Sr₆Se₂TeS₃ [Cm, monoclinic] | r2SCAN+SOC (remark: doubtful: it includes the strain energy of another functional's geometry) | Sr₃SeTe₂–Sr₃SeS₂ mixing energy (P3̄m1 endmembers as reference) 22.82 meV/atom
Pb8S4TeSe3, sheet | DFT-LDA (remark: doubtful) | E_vac − E_VBM 4.7 eV